Formula & System & Method & Remark & Harm. freq. [1/cm] \\
\hline
α-cristobalite SiO2(101) surface with 4.9 single silanol groups per nm² & loss peak (mostly the O-H stretch of hydrogen-bonded OH bonded to Si; the higher in wavenumber of 2 such) in the infrared difference spectrum (after less before, reacting groups only, field normal to the surface, 20 cm-1 line width) of the step Ge-O-H* + Hf(NMe2)4 → Ge-O-Hf(NMe2)3* + HNMe2 (earlier: GeCl4 binds at O-H and loses Cl as HCl, then H2O replaces the grafted group's Cl with OH, releasing HCl (three times)), lateral cell size 1.6 nm² & r²SCAN+rVV10 & such values missed their lab check in r2SCAN+rVV10; the product may have lower forms & 3620 \\
β-phase Si3N4 (0001) surface with areal densities of 6.0 NH2/nm² and 6.0 NH/nm² & band of the free N-H stretch of hydrogen-bonded NH2 bonded to Hf and Si (one mode per cell) at the reacting site after the step N-H* + HfBr4 → N-HfBr3* + HBr, lateral cell size 1.5 nm² & DFT (PBEsol) & such values missed their lab check in r2SCAN+rVV10; the product may have lower forms & 3332 \\
amorphous InGaZnO4 slab bearing 6.9 OH per square nanometer of surface & band of the torsion of OH bonded to Ga (one mode per cell) at the reacting site before the step O-ZrCl3* + H2O → O-ZrCl2(OH)* + HCl (earlier: ZrCl4 binds at O-H and loses Cl as HCl), lateral cell size 1.2 nm² & DFT (PBEsol) & such values missed their lab check in r2SCAN+rVV10; one small patch, and a learned potential made the glass; other bonds also changed, which the equation doesn't show & 656 \\
clean Ru(0001) & band of the Si-Cl stretch of Cl bonded to Si (mixed with the Ru-Si stretch of Si bonded to three Cl and Ru; one mode per cell) at the reacting site after the step SiCl4 → SiCl3* + Cl*, lateral cell size 1.0 nm² & DFT (PBEsol) & such values missed their lab check in r2SCAN+rVV10; the product may have lower forms & 546 \\